First-principles data

MgZn2N2 (P-3m1, #164), (11-20) facet, t_film = 5.0 Å | hybrid DFT (HSE06) | calculated E_g 0.74 eV
Ca3CrN3 (Cmcm, #63), neutral vacant Cr site, 28-atom supercell | DFT-PBEsol | DOS within ~0.4 eV of E_F 0.234 states/eV per atom | total spin magnetic moment of the cell 0.000 μB | maximum atom-resolved spin moment 0.000 μB
Hf2PtS5Se (P3m1, #156), substitutional Te on the Se site, substituted fraction x = 1/4 | RS-DDH | calculated largest eigenvalue gap in the neighborhood of the Fermi level 0.570 eV | calculated gap between the highest occupied and lowest unoccupied levels 0.570 eV
Co5CuAl6 (Cmmm, #65) | DFT-PBEsol | a-axis lattice constant 4.041 angstrom | lattice constant b 12.13 angstrom | cell parameter along the c axis 5.637 angstrom
MnFe2Ni2 (R-3m, #166), substitutional Cu on the Fe site, substituted fraction x = 1/14 | DFT (r2SCAN) | substitutional energy 0.03 eV
Ba2TiNbO6 (Fm-3m), neutral Ba vacancy, 40-atom cell | DFT (r2SCAN) | average outward relaxation of the first-neighbor shell around the defect 0.045 angstrom | largest host-atom relaxation distance 0.116 angstrom
Na2LiTlCl6 (R3, #146), neutral Li-on-Tl antisite defect, relative to the pure elements, supercell of 40 atoms | rMS-RPBEl (remark: doubtful: it includes the strain energy of another functional's geometry) | E_f 0.60 eV
BaSi2 (P6/mmm, #191) | mTASK | DOS within ~0.4 eV of E_F 0.413 states/eV per atom
GaSnTe (R-3m, #166) | DFT (LDA) | DOS within ~0.2 eV of E_F 0.126 states/eV per atom | Voigt–Reuss–Hill shear modulus 15.41 GPa | Hill Young's modulus E_H 39.95 GPa | elastic stiffness constant C11 59.55 GPa | elastic stiffness constant C12 24.95 GPa | elastic stiffness constant C13 19.47 GPa
Al7As4Sb3 (Cm, #8), neutral As-on-Sb antisite defect (site 3 of 3), relative to the pure elements, supercell of 28 atoms | DFT-PBEsol | E_f -0.63 eV
Mo3Ag (Cmmm, #65), neutral Ag-on-Mo antisite defect (8-fold site), 36-atom supercell | DFT (r2SCAN) | average outward relaxation of the first-neighbor shell around the defect 0.060 angstrom | largest host-atom relaxation distance 0.084 angstrom
Y3IrAl3SnGe (P3, #143), neutral Ge-on-Al antisite defect, relative to the pure elements, supercell of 27 atoms | BEEF-vdW (remark: doubtful: it includes the strain energy of another functional's geometry) | E_f 0.82 eV
LiCrSe2 (R-3m, #166) | hybrid DFT (HSE06) | conduction-band effective mass 0.73 m₀
Cu2AlS3 (Cc, #9) | hybrid DFT (HSE06) | DOS within ~0.4 eV of E_F 0.390 states/eV per atom
KCuTe (P63/mmc, #194), (11-20) facet, t_film = 11.0 Å | BLYP | VBM depth below vacuum 3.69 eV
MgPtAu6 (C2/m, #12) | DFT (r2SCAN) | DOS within ~0.4 eV of E_F 0.313 states/eV per atom
CaMg5Se6 (C2/m, #12) | DFT-PBEsol | volume 21.1 A^3/atom
Ru2O5 (C2/m, #12) | hybrid DFT (HSE06) | DOS within ~0.2 eV of E_F 0.139 states/eV per atom
HfTiSn (P-62m, #189) | BLYP | DOS within ~0.4 eV of E_F 0.758 states/eV per atom
matlockite-type BaFI (P4/nmm), (100) surface, 6.9 Å film | AM05 | conduction band minimum below the vacuum level 0.74 eV
AgCuS6 (C2/m, #12) | r²SCAN+D4 | formation energy from the elements -0.10 eV per atom
Ga2Sn2Bi (P4/mbm, #127), (100) facet, t_film = 8.6 Å | hybrid DFT (HSE06) | WF 4.22 eV
Sc3SnCN (P-3m1, #164), substitutional S on the N site, substituted fraction x = 1/6 | DFT (r2SCAN) | a-axis lattice constant 3.334 angstrom | cell parameter along the c axis 20.29 angstrom | average bond length at the dopant site (6 nearest neighbors) 2.465 angstrom | change in average atomic volume 2.515 %
La6SiP2S3 (C2/m, #12), neutral Si self-interstitial, relative to the pure elements, supercell of 36 atoms | hybrid DFT (HSE06) (remark: doubtful: it includes the strain energy of another functional's geometry) | E_f 1.60 eV
Cd4HgSSe4 (Imm2, #44) | hybrid DFT (HSE06) | calculated largest eigenvalue gap in the neighborhood of the Fermi level 1.214 eV | calculated gap between the highest occupied and lowest unoccupied levels 1.214 eV
In2Cu2Hf2Se5S (Pm) | PET-OMat-S (machine-learned potential) | volume 24.4 A^3/atom
Co2AlGe2 (P-3m1, #164), (0001) facet, t_film = 9.4 Å | v2-sregTM | DOS within ~0.2 eV of E_F 0.403 states/eV per atom
YRhZn, (10-10) film, about 12 Å thick (on the ordered crystal's own axes) | DFT-PBEsol | DOS within ~0.2 eV of E_F 0.410 states/eV per atom
ScInS3 (P21/m), sheet, 2 layers | vdW-DF2 | calculated E_g 1.88 eV
CrPO5 (P4/n, #85), 2D sheet, 1 monolayer | r²SCAN+rVV10 (remark: doubtful) | vertical distance between the top and bottom atoms 5.835 angstrom
Cu2ZnGeSe4 (Fmm2) | hybrid DFT (HSE06) | calculated E_g 0.86 eV [expt.: Cu2ZnGeSe4 (phase not stated): band gap = 1.57 eV (300 K, direct, average or recommended value)]
Pd2Zn3 (R-3m, #166), substitutional In on the Zn site (next to 6 Pd and 8 Zn), substituted fraction x = 1/21 | DFT-PBEsol | substitutional energy 0.26 eV